Computed values

According to HSE06, Hg at the Si position in 4H-silicon carbide (4H polytype, charge 0, spin 1, on the hexagonal site of Si, about Cs symmetry, nucleus: C with 3 Si at 1.84 to 1.85 Å and 1 Hg at 2.21 Å, with the most spin) has a principal ¹³C hyperfine value (smallest in size) of -1.03 MHz, a principal ¹³C hyperfine value (middle in size) of -3.16 MHz, a principal ¹³C hyperfine value (largest in size) of 55.9 MHz and a core-polarization part of the isotropic ¹³C hyperfine coupling of -23.5 MHz.
At the HSE06 level, an As–N defect pair (As_C–N_C) in carbon (C) (Fd-3m) (charge +1, spin 1/2, about Cs symmetry, nucleus: C with 4 C at 1.53 to 1.55 Å, 2.34 Å from the atom with the most spin) shows a principal ¹³C hyperfine value (smallest in size) of 21.8 MHz, a principal ¹³C hyperfine value (middle in size) of 22.4 MHz, a principal ¹³C hyperfine value (largest in size) of 29.3 MHz and a core-polarization part of the isotropic ¹³C hyperfine coupling of -1.69 MHz.